| Compound | Space group | Case | Theory | Remark | Result | measured |
|---|---|---|---|---|---|---|
| GeSb2Se4 | R3m | - | r2SCAN | doubtful: it includes the strain energy of another functional's geometry | ΔH_f -0.20 eV atom⁻¹ | - |
| Pb2CuIn | P4/mmm | - | vdW-DF-C09 | - | volume 24.3 Å³ per atom | - |
| GeSi2N4 | P2_1/m | at 15 GPa | PBEsol | - | volume 10.4 Å³ per atom | - |
| GeSSe | C2/m | - | PBE+D3(BJ) | - | ΔH_f -0.24 eV atom⁻¹ | - |
| AgIn | C2/m | -2.4% biaxial strain parallel to (001) | PBEsol | without LO-TO splitting | highest-frequency Γ mode without LO–TO splitting 163 cm-1 | - |
| Zn2PCl | P-6m2 | - | r2SCAN | - | volume 20.2 Å³ per atom | - |
| Ti3Co2Al2 | C2/m | - | MACE-MPA-0 (machine-learned potential) | - | lowest Γ-point phonon frequency excluding acoustic modes (imaginary reported as negative) 80.32 cm-1 | - |
| Ba3MgP2O | P4/mmm | - | PBEsol+U | doubtful: the result may have an error that comes from the set-up or the analysis | electron effective mass 0.25 m₀ | - |
| Cs2Sn2Br3I3 | Pmmm | -1.5% biaxial strain parallel to (001) | LDA | - | volume 40.0 Å³ per atom | - |
| SrPtSb | P-6m2 | - | r2SCAN | - | ΔH_f -1.08 eV atom⁻¹ | - |
| ZrScPb2 | Pmmm | - | PET-OMat-S (machine-learned potential) | - | VRH shear modulus G 12.25 GPa; E_VRH 34.58 GPa; max. Γ phonon freq. (computed cell) 203.8 cm-1; Poisson's ratio ν_H in the Hill approximation 0.412; polycrystalline longitudinal sound velocity 2.954 km s⁻¹; speed of sound (shear waves, polycrystal) 1.143 km s⁻¹ | - |
| InScN2 | P4/mmm | in the unit cell of YScN2 | PBE | doubtful | N(E) within ~0.2 eV of E_F 0.009 states/eV per atom | - |
| WCrB8 | C2/m | - | LDA | doubtful: it includes the strain energy of another functional's geometry | ΔH_f -0.23 eV atom⁻¹ | - |
| HfZr3Si4 | Pm | - | PBEsol | - | N(E) within ~0.2 eV of E_F 0.246 states/eV per atom | - |
| Ruddlesden-Popper Sr2MnO4 | - | ε_[110] = -1%, uniaxial | PBEsol | - | maximum local spin moment 2.519 Bohr magnetons; energy relative to the unstrained structure 0.992 meV per atom; uniaxial stress σ (positive in tension) -2.382 GPa | unstrained Sr2MnO4 (K2NiF4 type, I4/mmm): ordered moment 2.42 μB (for Mn, along c, neutron diffraction) |
| NiAg | R-3m | - | PBE | doubtful | N(E) within ~0.2 eV of E_F 0.971 states/eV per atom; DOS spin polarization near E_F -43.00 % | - |
| Li2TeO3 | Cc | -0.5% biaxial strain in the (100) plane | mBJ | - | theoretical VBM–CBM gap 3.72 eV | - |
| LiAu2CuSe2 | P-6m2 | - | PBEsol | - | volume 16.4 Å³ per atom | - |
| Hf3SnS8 | - | 2D form | PBE | - | CBM depth below vacuum 6.54 eV | - |
| SnO | Fm-3m | - | rev-vdW-DF2 | - | mass per unit volume 6.787 g/cm^3; ⟨d_NN⟩ 2.545 Å; unit cell dimension a 5.089 Å; closest interatomic contact involving tin 2.545 Å | SnO (tetragonal, PbO (red) type, P4/nmm): density 6.25 g/cm³ |
| WMoS2Te2 | P-6m2 | -0.8% biaxial strain in the (0001) plane | rVV10 | - | ε_⊥ (normal to the (0001) plane) 0.434 % | - |
| HfVSe4 | P2/m | +1.5% biaxial strain in the (100) plane, other dimensions held | PBE+D3(BJ) | - | net spin moment 0.19 μB/atom | - |
| YScN2 | P4/mmm | ε_[110] = -0.8%, uniaxial | PBE | - | volume 13.2 Å³ per atom | - |
| B2 CoFe | Pm-3m | +1% uniaxial strain along [111] | PBEsol | - | N(E) within ~0.2 eV of E_F 0.756 states/eV per atom; average Fermi velocity 3.708 10⁵ m/s; DOS spin polarization near E_F -59.14 %; maximum local spin moment 2.721 Bohr magnetons; energy relative to the unstrained structure 1.074 meV per atom; uniaxial stress σ (positive in tension) 3.398 GPa | unstrained CoFe (Pm-3m): ordered moment 2.9 μB (for Fe) |
| chalcopyrite LiGaTe2 | I-42d | - | r2SCAN | - | volume 30.0 Å³ per atom | - |
| CuSn4 | Ccce | - | LDA | doubtful | N(E) within ~0.2 eV of E_F 0.394 states/eV per atom | - |
| NiCoSi | F-43m | - | PBEsol | doubtful | N(E) within ~0.2 eV of E_F 0.978 states/eV per atom | - |
| IrCo2Ni | P4/mmm | at 12 GPa | WC | - | N(E) within ~0.2 eV of E_F 1.509 states/eV per atom; average Fermi velocity 2.652 10⁵ m/s; DOS spin polarization near E_F -29.27 %; maximum local spin moment 1.380 Bohr magnetons | - |
| KSc3VP4 | P-43m | -2.4% biaxial strain parallel to (001) | r2SCAN | - | N(E) within ~0.2 eV of E_F 0.788 states/eV per atom | - |
| Fe7Co4Ni3 | P4mm | [110]–[001] shear strain: +2.25% | EAM (force field) | - | energy relative to the unstrained structure 2.140 meV per atom; shear stress τ 2.658 GPa | - |
| BaCuSnSe4 | I4mm | - | SevenNet-l3i5 (machine-learned potential) | - | ΔH_f -0.54 eV atom⁻¹ | - |
| Ge4SSeTe2 | Pm | - | rev-vdW-DF2 | - | volume 25.1 Å³ per atom | - |